| Formula | Symmetry | Case | Functional | Remark | Result |
|---|---|---|---|---|---|
| [Cd(C2H7NO)(H2O)4]²⁺ + H2O ⇌ [Cd(C2H7NO)(OH)(H2O)4]⁺ + H⁺ (aq) | - | ligand, in any protonation state: ethanolamine | ωB97M-V/SMD//B3LYP-D4 with 12 explicit outer waters plus a DLPNO-CCSD(T) correction found without them | the same calculation in ωB97M-V/SMD missed its lab check; the method's mean absolute error on like measurements is 1.9 log units | pKa (25 °C) 10.8 |
| ferroelectric LiNbO3 | R3c | Na_Nb | hybrid DFT (HSE06) | the carriers may be the host's own; a charge may not be stable | highest stable charge state 4 e |